{"compound": "NaLa8H8S6", "space_group": "R3m, rhombohedral", "method": "r²SCAN", "ΔEf [eV/atom]": -1.57}
{"compound": "matlockite-type BaIF", "space_group": "P4/nmm", "method": "HSE06", "calculated bandgap energy [eV]": 4.99}
{"compound": "Ge(111) terminated with 2/3 P and 1/3 Cl under +1.2% strain", "method": "GGA-PBEsol", "remark": "counted from the hydrogen-terminated face", "induced surface stress Δσs [N/m]": 2.52}
{"compound": "Tl3TaTe2Se2", "space_group": "Fmm2, orthorhombic", "method": "HSE06+D3", "magnetization M [μ_B/atom]": 0.00}
{"compound": "Si: silicon with 1 C, 1 F and 1 H added, and 3 Si removed, in charge state −1, structure 0cfb68", "method": "r²SCAN", "energy change from the start [eV]": -2.94}
{"compound": "Os3Au/Ru(0001) under −1% strain at 300 °C and 10000 Pa", "method": "Our DFT code (PBE)", "remark": "counted from water less hydrogen", "O adsorbate energy [eV]": -0.21}
{"compound": "HfO2: monoclinic HfO2 with 1 Ti added, and 1 Hf and 1 O removed, structure 1e9887", "method": "r²SCAN", "energy change from the start [eV]": -0.67}
{"compound": "tetra-auricupride (CuAu)", "system": "(001) face", "method": "GGA-PBE", "surface energy [J/m^2]": 1.22}
{"compound": "ScCu4Sn", "space_group": "F-43m, cubic", "method": "r²SCAN", "density [g/cm^3]": 7.97, "energy relative to competing phases [meV/atom]": 98, "cohesive energy (E_coh) [eV/atom]": 4.01, "DOS at EF [per eV per atom]": 0.66}
{"compound": "20 nm Sb-doped Si (4×10²⁰ cm⁻³) on Ga-doped Si (1×10¹⁸ cm⁻³) after annealing at 1200 °C for 0.16 s", "method": "r2SCAN solubility by mass action in a pair-diffusion simulation", "electrically active surface concentration [10¹⁹ cm⁻³]": 3.71}
{"compound": "HfN/HfO2 (2.4 nm)/SiO2 (0.7 nm) with 3 N in the oxygen plane", "method": "VASP (PBE)", "VT [V]": -0.415, "effective work function (EWF) [eV]": 3.80}
{"compound": "Al2O3: α-Al2O3 with 2 N added and 1 O removed, in charge state −2, structure f4bc73", "method": "Our DFT code (PBEsol)", "energy change from the start [eV]": -1.92}
{"compound": "GaAs with 1.3×10¹⁴ cm⁻³ Cd at +0.26% strain", "method": "VASP (PBEsol)", "BE [meV]": 23.9, "r.m.s. radius [nm]": 4.17, "carrier freezeout temperature (Tfo) [K]": 41.7}
{"compound": "Hg3In2Ga4S12", "space_group": "I-4, tetragonal", "method": "r2SCAN+rVV10", "magnetization M [μ_B/atom]": 0.00}
{"compound": "Th2PtGe2As", "space_group": "Imm2, orthorhombic", "method": "r2SCAN+rVV10", "mean atomic volume [Å³/atom]": 22.0}
{"compound": "SrAlSi", "space_group": "P-6m2, hexagonal", "method": "r²SCAN", "magnetization M [μ_B/atom]": 0.00}
{"compound": "Tl2SrTa2O7", "space_group": "I4/mmm", "method": "r²SCAN", "density [g/cm^3]": 8.85, "cohesive energy (E_coh) [eV/atom]": 6.11}
{"compound": "KTl3UO5", "space_group": "P21/m", "method": "HSE06", "calculated smallest direct band-gap energy Eg,dir [eV]": 2.97}
{"compound": "Re2TeSe3", "space_group": "P-1", "method": "r2SCAN+rVV10", "mean atomic volume [Å³/atom]": 22.5}
{"compound": "Cs2Pt3CdTl4(0001) slab", "space_group": "R-3m, rhombohedral", "method": "r²SCAN", "surface energy [J/m^2]": 0.06}
{"compound": "BaSnF4", "space_group": "P4/nmm", "method": "r²SCAN", "mean atomic volume [Å³/atom]": 17.4}
{"compound": "HfZr2Ir3Sb3", "space_group": "Imm2", "method": "r2SCAN+D4", "density [g/cm^3]": 11.51, "energy relative to competing phases [meV/atom]": -1}
{"compound": "CrUO5(SO4)", "space_group": "P-1, triclinic", "method": "HSE06", "calculated smallest direct band-gap energy Eg,dir [eV]": 3.91}
{"compound": "Ba4ZnO2N2(110) slab", "space_group": "I4/mmm, tetragonal", "method": "r2SCAN+rVV10", "E_vac − E_VBM (semilocal DFT) [eV]": 2.50, "electron affinity (semilocal DFT) [eV]": 1.85}